Simulation summary

An aluminum monovacancy in alpha-Al2O3 (net spin 2 μB at charge +1 and 3 μB at charge 0, in a metastable form at charge 0) was studied in DD-r2SCAN (remark: such values missed their lab check), where its relaxation energy (charge +1, from the geometry of charge 0) equals 1.28 eV and its relaxation energy (charge 0, from the geometry of charge +1) equals 5.51 eV. Co on Hf's site in monoclinic HfO2 in P21/c (net spin 5 μB at charge 0 and 4 μB at charge -1) was studied in hybrid DFT (HSE06) (remark: the same atoms are lower as another defect; from an extrapolated curve; such values missed their lab check), where its relaxation energy (charge 0, from the geometry of charge -1) equals 1.02 eV and its Huang Rhys factor (charge 0, from the geometry of charge -1) equals 31. Within DFT (r2SCAN), Sc on Si's site in β-Si3N4 in P63/m (net spin 1 μB at charge 0 and 0 μB at charge -1) (remark: from an extrapolated curve; such values missed their lab check) is found to have a relaxation energy (charge 0, from the geometry of charge -1) of 0.41 eV and a Huang Rhys factor (charge 0, from the geometry of charge -1) of 6.5. Silicon-site magnesium paired with silicon-site tin in α-quartz SiO2 in No. 154 (net spin 0 μB at charge 0 and 1 μB at charge -1) was studied in DD-r2SCAN (remark: it has rearranged away from the named sites; a lower electronic state was found; such values missed their lab check), where its relaxation energy (charge 0, from the geometry of charge -1) equals 4.84 eV and its relaxation energy (charge -1, from the geometry of charge 0) equals 4.51 eV.